Calculated properties

According to transition-state theory with Eckart tunneling on CCSD(T)//ωB97X-D3(BJ), the gas-phase silylation reaction HfCl4 + Si2H6 → Hf(SiH3)Cl3 + SiH3Cl (remark: not checked against measurements; its basis overbinds saddles with such heavy atoms, so the barrier is probably too low) has a log10(k_∞/cm³ molecule⁻¹ s⁻¹) at 100 °C of -37.2, a log10(k_∞/cm³ molecule⁻¹ s⁻¹) at 200 °C of -32.3, a log10(k_∞/cm³ molecule⁻¹ s⁻¹) at 300 °C of -29.1 and a log10(k_∞/cm³ molecule⁻¹ s⁻¹) at 400 °C of -26.8.

According to transition-state theory with Eckart tunneling on r²SCAN-D4//ωB97X-D3(BJ), the gas-phase silylation Co(tmeda)Cl2 + SiH4 → Co(tmeda)(SiH3)Cl + HCl (tmeda: tetramethylethylenediamine) (remark: not checked against measurements) has a log10(k_∞/cm³ molecule⁻¹ s⁻¹) at 100 °C of -31.3, a log10(k_∞/cm³ molecule⁻¹ s⁻¹) at 200 °C of -27.5, a log10(k_∞/cm³ molecule⁻¹ s⁻¹) at 300 °C of -24.9 and a log10(k_∞/cm³ molecule⁻¹ s⁻¹) at 400 °C of -23.0.